Simulation summary

Task: estimate the DFT (r2SCAN) result for LaAu$_{2}$Zn (Cmcm, orthorhombic).
Answer: shortest Au–Zn bond length 2.55 Å and shortest La–Au bond length 3.28 Å

Q: What does DFT (r2SCAN) give for Rb$_{2}$In$_{3}$ (I4/mmm, tetragonal)?
A: The shortest In–In distance is 2.83 Å, the shortest Rb–Rb distance is 3.49 Å and the shortest Rb–In bond length is 3.83 Å.

Task: estimate the DFT (r2SCAN) result for Ni$_{2}$RhPd (P4/mmm, tetragonal).
Answer: shortest Ni–Rh bond length 2.57 Å and shortest Ni–Pd bond length 2.63 Å

Q: What does DFT (r2SCAN) give for AgZnF$_{5}$ (P2$_{1}$/c, monoclinic)?
A: The shortest Zn–F bond length is 1.88 Å and the shortest Ag–F bond length is 1.93 Å.

Q: What does r2SCAN+U+rVV10 give for KTiVCl$_{6}$ (C2/c, monoclinic)?
A: The shortest Ti–Cl bond length is 2.43 Å, the shortest V–Cl bond length is 2.48 Å and the shortest K–Cl bond length is 3.06 Å.

Task: estimate the DFT (r2SCAN) result for Ba$_{2}$ZnSi (P2$_{1}$/m, monoclinic).
Answer: shortest Zn–Si bond length 2.62 Å and shortest Ba–Zn bond length 3.40 Å

Task: estimate the DFT (r2SCAN) result for SrLaCuS3 (Cmcm).
Answer: shortest Cu–S bond length 2.33 Å, shortest La–S bond length 2.87 Å and shortest Sr–S bond length 3.03 Å

Q: What does DFT (r2SCAN) give for K$_{3}$Tl$_{3}$ZrO$_{8}$ (R$\bar{3}$m, rhombohedral)?
A: The shortest Zr–O bond length is 2.13 Å, the shortest Tl–O bond length is 2.27 Å and the shortest K–O bond length is 2.73 Å.

Q: What does DFT (r2SCAN) give for Sr2Ag3In6 (P-62m)?
A: The shortest Ag–In bond length is 2.74 Å and the shortest Sr–Ag bond length is 3.53 Å.

Task: estimate the DFT (r2SCAN) result for Sr$_{8}$Ga$_{3}$N$_{8}$ (C2/m, monoclinic).
Answer: shortest Ga–N bond length 1.80 Å and shortest Sr–N bond length 2.54 Å

Task: estimate the DFT (r2SCAN) result for Ba$_{5}$InSi$_{2}$ (I4/mcm, tetragonal).
Answer: shortest Si–Si distance 2.46 Å, shortest Ba–Si bond length 3.43 Å and shortest Ba–In bond length 3.77 Å

Task: estimate the r2SCAN+rVV10 result for AuSn5Sb4 (I4/mmm).
Answer: shortest Au–Sn bond length 2.78 Å and shortest Sn–Sb bond length 3.01 Å

Task: estimate the DFT (r2SCAN) result for Y3CoGa3Si2 (P-62m).
Answer: shortest Co–Ga bond length 2.61 Å, shortest Ga–Si bond length 2.69 Å and shortest Y–Co bond length 2.75 Å

Task: estimate the r2SCAN+rVV10 result for CsLi2TeI (I4mm).
Answer: shortest Li–Te bond length 2.70 Å, shortest Li–I bond length 2.91 Å and shortest Cs–Te bond length 3.91 Å

Q: What does DFT (r2SCAN) give for Na$_{2}$CeTeO$_{6}$ (R$\bar{3}$, rhombohedral)?
A: The shortest Te–O bond length is 1.93 Å, the shortest Ce–O bond length is 2.23 Å and the shortest Na–O bond length is 2.38 Å.

Task: estimate the DFT (r2SCAN) result for K$_{3}$Cu$_{2}$MgF$_{9}$ (P4/mmm, tetragonal).
Answer: shortest Mg–F bond length 1.99 Å, shortest Cu–F bond length 2.00 Å and shortest K–F bond length 2.82 Å

Task: estimate the DFT (r2SCAN) result for BaSn$_{4}$(PO$_{4}$)$_{6}$ (R$\bar{3}$, rhombohedral).
Answer: shortest P–O bond length 1.52 Å, shortest Sn–O bond length 2.00 Å and shortest Ba–O bond length 2.70 Å

Task: estimate the DFT (r2SCAN) result for NiRuIr2 (P4/mmm).
Answer: shortest Ni–Ir bond length 2.60 Å and shortest Ru–Ir bond length 2.67 Å

Q: What does r2SCAN+rVV10 give for C4H16B5NO11 (P1)?
A: The shortest H–O bond length is 0.98 Å, the shortest H–N bond length is 1.02 Å, the shortest C–H bond length is 1.09 Å, the shortest B–O bond length is 1.35 Å and the shortest C–N bond length is 1.50 Å.

Q: What does DFT (r2SCAN) give for BaAu$_{2}$GaSn (I$\bar{4}$m2, tetragonal)?
A: The shortest Au–Ga bond length is 2.74 Å, the shortest Au–Sn bond length is 2.74 Å and the shortest Ba–Au bond length is 3.60 Å.

Task: estimate the DFT (r2SCAN) result for Rb$_{3}$K$_{2}$OsO$_{6}$ (C2/m, monoclinic).
Answer: shortest Os–O bond length 1.90 Å, shortest K–O bond length 2.69 Å and shortest Rb–O bond length 2.71 Å

Task: estimate the r2SCAN+U result for Ba$_{2}$La$_{2}$CoW$_{2}$O$_{12}$ (R$\bar{3}$m, rhombohedral).
Answer: shortest W–O bond length 1.85 Å, shortest Co–O bond length 2.05 Å, shortest La–O bond length 2.62 Å and shortest Ba–O bond length 2.80 Å

Q: What does DFT (r2SCAN) give for Zr$_{5}$Ge$_{2}$As$_{2}$ (Cmce, orthorhombic)?
A: The shortest Ge–Ge distance is 2.66 Å and the shortest Zr–As bond length is 2.75 Å.

Q: What does r2SCAN+rVV10 give for Cs3Ba2PaTe6 (C2/m)?
A: The shortest Pa–Te bond length is 3.03 Å, the shortest Ba–Te bond length is 3.47 Å and the shortest Cs–Te bond length is 3.75 Å.

Task: estimate the DFT (r2SCAN) result for Li3Sc2PuSe6 (C2/m).
Answer: shortest Li–Se bond length 2.71 Å, shortest Sc–Se bond length 2.72 Å and shortest Pu–Se bond length 2.88 Å

Q: What does DFT (r2SCAN) give for Ni$_{12}$InSn$_{3}$ (P4/mmm, tetragonal)?
A: The shortest Ni–Ni distance is 2.60 Å, the shortest Ni–Sn bond length is 2.60 Å and the shortest Ni–In bond length is 2.61 Å.

Q: What does DFT (r2SCAN) give for LaAu2Al4Ge (P4/nmm)?
A: The shortest Au–Ge bond length is 2.55 Å, the shortest Au–Al bond length is 2.56 Å and the shortest La–Ge bond length is 3.31 Å.

Q: What does DFT (r2SCAN) give for Rb$_{2}$PuAs$_{2}$O$_{6}$ (C2/m, monoclinic)?
A: The shortest As–O bond length is 1.76 Å, the shortest Pu–O bond length is 2.23 Å and the shortest Rb–O bond length is 3.00 Å.

Q: What does r2SCAN+rVV10 give for UHIBr (R3m, rhombohedral)?
A: The shortest U–H bond length is 2.33 Å, the shortest U–Br bond length is 3.03 Å and the shortest H–I bond length is 3.18 Å.

Task: estimate the DFT (r2SCAN) result for CeS2 (Pnma).
Answer: shortest S–S distance 2.10 Å and shortest Ce–S bond length 2.88 Å

Task: estimate the DFT (r2SCAN) result for LaNiIn$_{5}$ (P4/mmm, tetragonal).
Answer: shortest Ni–In bond length 2.74 Å and shortest La–In bond length 3.29 Å

Q: What does DFT (r2SCAN) give for Mg$_{3}$PtIn (C2/m, monoclinic)?
A: The shortest Mg–Pt bond length is 2.64 Å and the shortest Pt–In bond length is 2.74 Å.